First-principles data

Q: What does PBEsol give for WMnNiAl (space group F-43m) (+3% shear strain between [001] and [110])?
A: The density of states within about 0.2 eV of the Fermi energy is 1.158 states/eV per atom, the average band velocity magnitude at EF is 2.505 10⁵ m/s, the energy difference ΔE with respect to the unstrained lattice is 4.214 meV/atom and the shearing stress (τ) is 3.599 GPa.

Q: What does SG4 give for Y3AlO (space group Pm-3m)?
A: The density of states within about 0.2 eV of the Fermi energy is 0.561 states/eV per atom, the isotropic shear modulus μ (Hill approximation) is 56.12 GPa, the Young's modulus (Voigt–Reuss–Hill average) is 139.4 GPa, the single-crystal elastic constant C11 is 167.2 GPa, the single-crystal elastic constant C12 is 51.72 GPa and the single-crystal elastic constant C44 is 55.07 GPa.

Q: What does r2SCAN give for Ba2TiCuN (space group P4/mmm)?
A: The density of states within about 0.2 eV of the Fermi energy is 0.542 states/eV per atom.

Task: estimate the PBEsol result for eta-Ti3N2.
Answer: density of states within about 0.2 eV of the Fermi energy 0.530 states/eV per atom, isotropic shear modulus μ (Hill approximation) 98.87 GPa, Young's modulus (Voigt–Reuss–Hill average) 257.1 GPa, single-crystal elastic constant C11 414.7 GPa, single-crystal elastic constant C12 86.61 GPa and single-crystal elastic constant C13 127.5 GPa

Q: What does LDA give for Zr2AgSi (space group P4/mmm) (on the lattice of Zr2AgAl)?
A: The density of states within about 0.2 eV of the Fermi energy is 0.725 states/eV per atom and the average band velocity magnitude at EF is 3.930 10⁵ m/s.

Task: estimate the rev-vdW-DF2 result for hexagonal Pd2Ge (space group P-62m) (-1% isotropic strain within the (0001) plane).
Answer: density of states within about 0.2 eV of the Fermi energy 0.224 states/eV per atom, energy difference ΔE with respect to the unstrained lattice 0.843 meV/atom and average in-plane normal stress (+ tensile, − compressive) -1.109 GPa

Task: estimate the AM05 result for CsWBr6 (space group R-3m) (+3% isotropic strain within the (0001) plane).
Answer: density of states within about 0.2 eV of the Fermi energy 1.399 states/eV per atom

Task: estimate the r2SCAN result for BaCu3Si (space group R3m).
Answer: density of states within about 0.2 eV of the Fermi energy 0.287 states/eV per atom

Q: What does HSE06 give for LaCo2B2 (space group I4/mmm) (-2% isotropic strain within the (001) plane)?
A: The density of states within about 0.2 eV of the Fermi energy is 0.314 states/eV per atom, the energy difference ΔE with respect to the unstrained lattice is 11.90 meV/atom and the average in-plane normal stress (+ tensile, − compressive) is -7.428 GPa.

Task: estimate the rMS-RPBEl result for SnSi4C2Ge3 (space group Imm2).
Answer: density of states within about 0.2 eV of the Fermi energy 0.138 states/eV per atom

Task: estimate the PBEsol result for Nb4CN (space group C2/m).
Answer: density of states within about 0.2 eV of the Fermi energy 0.421 states/eV per atom, isotropic shear modulus μ (Hill approximation) 122.8 GPa, Young's modulus (Voigt–Reuss–Hill average) 315.4 GPa, Drude ħω_p (rms average over x, y and z) 4.742 eV, orientationally averaged ρλ figure of merit 11.79 10⁻¹⁶ Ω m² and ν_VRH 0.284

Q: What does r2SCAN give for Hf3Fe2Ni (space group P4/mmm) (+2% [100] uniaxial strain)?
A: The density of states within about 0.2 eV of the Fermi energy is 0.791 states/eV per atom, the energy difference ΔE with respect to the unstrained lattice is 4.606 meV/atom and the uniaxial stress (+ tensile, − compressive) is 4.588 GPa.